Computed values

When In3GaN4 (I-42m) is calculated with MACE-MPA-0 (machine-learned potential), the elastic tensor component C$_{44}$ is 80.52 GPa, the polycrystalline Poisson's ratio ν (Hill average) is 0.308, the Vickers hardness (empirical model) is 8.489 GPa, the v$_L$ (polycrystal) is 5.561 km s⁻¹, the speed of sound (shear waves, polycrystal) is 2.929 km s⁻¹ and the θ$_D$ from elastic constants is 396.3 K.
When the (100) surface of SrAg5In (I-4m2) (10.8 Å film) is calculated with GGA-PBEsol (remark: doubtful), the N(E) within ~0.2 eV of E$_F$ is 0.348 states/eV per atom.
When Zn$_2$Cd$_3$S$_3$Te$_2$ (Cm) is calculated with Stillinger-Weber (force field) (remark: without LO-TO splitting), the highest Γ-point phonon frequency is 420 1/cm.
When AlPS$_3$Se (P1) is calculated with PET-MAD-S 1.6+D3(BJ) (machine-learned potential), the volume is 23 Å3/atom.
Experimentally, Cu3Pd (Fm-3m) has a band gap of 0 eV (a metal, no gap). We ran r2SCAN+SOC on Cu3Au-type Cu$_3$Pd and found that its calculated bandgap is 0.0 eV.
We ran HSE on a neutral Mg vacancy (14-fold site) in InAgMg$_3$ (Pm-3m) (30-atom supercell, elemental reference states) (remark: doubtful: it includes the strain energy of another functional's geometry) and found that its defect formation energy is 0.1 eV.
When WFe$_5$Si$_4$ (P4/mmm) is calculated with r²SCAN, the calculated bandgap is 0.0 eV.
When Mg incorporated on the In sublattice in InIr$_2$Sc (Fm-3m) (1-in-8 replacement) is calculated with HSE, the N(E) within ~0.4 eV of E$_F$ is 0.105 states/eV per atom.
When monoclinic ferric arsenate(010) (12.2 Å slab) is calculated with HSE (remark: not the ground state), the ionization potential is 8.5 eV.
When Sc$_2$MgGeO$_6$ (R3) is calculated with evGW0@PBEsol, the calculated largest energy gap near the Fermi level is 6.837 eV and the calculated E$_{gap}$ (HOMO-LUMO) is 6.837 eV.
We ran HSE on As substituting for Sb in Sn2Sb2Se5 (P-3m1) (1 in 8) (remark: doubtful: it includes the strain energy of another functional's geometry) and found that its ΔE$_{sub}$ is 0.5 eV.
We ran HSE on the (010) surface of orthorhombic BeSiN2 (Pna21) (5.7 Å film) and found that its calculated bandgap is 5.4 eV.